Calculated properties

unsupported (011) nanosheet comprising 4 cationic layers of orthorhombic Pca21-Hf0.5Zr0.5O2, polar along c, Hf and Zr ordered in alternate layers, positive face carrying 1 extra OH⁻ and negative face 1 extra H⁺ per 37 Å² by r2SCAN+rVV10 (remark: not checked against measurements) => spacing between cation layers 1 and 2 (counted from the polarization's positive face) 1.344 Å, spacing between cation layers 2 and 3 (counted from the polarization's positive face) 2.057 Å, spacing between cation layers 3 and 4 (counted from the polarization's positive face) 1.544 Å
a free-standing (010) film of 2 cation layers cut from monoclinic (P21/c) ZrO2, bare by r2SCAN+rVV10 (remark: not checked against measurements; it may have no barrier to the lower form; only metastable) => spacing between cation layers 1 and 2 (counted from the face with the higher vacuum level) 2.593 Å
freestanding (011)-oriented monoclinic HfO2 (P21/c) thin film with a thickness of 8 cation layers, 1 HCl adsorbed on each surface per 37 Å² cell by r2SCAN+rVV10 (remark: not checked against measurements) => spacing between cation layers 1 and 2 (counted from the surface, mean of both faces) 1.400 Å, spacing between cation layers 2 and 3 (counted from the surface, mean of both faces) 2.198 Å, spacing between cation layers 3 and 4 (counted from the surface, mean of both faces) 1.504 Å, spacing between cation layers 4 and 5 (counted from the surface, mean of both faces) 2.159 Å